Computed values

GGA-PBEsol predicts that randomly placed Mg atoms on Al sites in CuAl2 (I4/mcm) (2.9 per 100 lattice sites, or 4% of the Al sites) has a closest Mg···Mg contact of 3.22 Å, a shortest Mg–Cu distance of 2.60 Å, a shortest Mg–Al distance of 2.84 Å, a closest Cu···Cu contact of 2.39 Å, a shortest Cu–Al distance of 2.50 Å and a closest Al···Al contact of 2.67 Å.